With SevenNet-l3i5 (machine-learned potential), we obtain for P_Te in Cd4S3Te (space group Cm) (1-in-4 replacement) a substitution energy of 1.0 eV. Calculations on In_Al in Hf3Rh2Al3 (space group P-62m) (1-in-9 replacement) with MACE-MPA-0 (machine-learned potential) yield a substitution energy of 0.3 eV.